| formula | space group | theory | magnetic moment [μ_B/atom] |
|---|---|---|---|
| KCdNpBr6 | P-31c | r2SCAN+U | 0.44 |
| Ce2Co7B3 | P6/mmm | DFT (r2SCAN) | 0.32 |
| La₃Sb₂Y | #71 | r2SCAN+rVV10 | 0.39 |
| K4YPu3O12 | I4/mmm | DFT (r2SCAN) | 0.25 |
| Fe₄Ir | #87 | DFT (r2SCAN) | 2.40 |
| Ag₃Gd₃GeSi₂ | #189 | DFT (r2SCAN) | 0.00 |
| CuF₉Hg₂Rb₃ | #12 | r2SCAN+U | 0.00 |
| B₆Fe₂₂W | #216 | DFT (r2SCAN) | 1.80 |
| K2UNpS6 | P21/c | r2SCAN+rVV10 | 0.30 |
| GePaSe | #139 | DFT (r2SCAN) | 0.00 |
| FeGa₅Rh₄ | #123 | DFT (r2SCAN) | 0.00 |
| AuCl₄K₂ | #123 | r2SCAN+rVV10 | 0.00 |